When the reaction CH<sub>3</sub>CH<sub>2</sub>I* → C<sub>2</sub>H<sub>5</sub>* + I* on Rh(111) precovered with 1.3 hfac per nm² (1.57 nm² cell, hfac: hexafluoroacetylacetonate) is calculated with harmonic transition-state theory on r2SCAN+rVV10//rev-vdW-DF2 (remark: the same calculation in rev-vdW-DF2 missed its lab check on clean surfaces' barriers; the slab's lower magnetic state isn't used; further bonds break past the saddle), the log10 k<sub>fwd</sub> (s⁻¹) at 200 °C is 10.3, the log10 k<sub>fwd</sub> (s⁻¹) at 300 °C is 10.8, the log10 k<sub>fwd</sub> (s⁻¹) at 400 °C is 11.1 and the log10 of the reverse rate coefficient in s⁻¹ per surface site at 300 °C, for unit coverages of the reacting species is -1.6.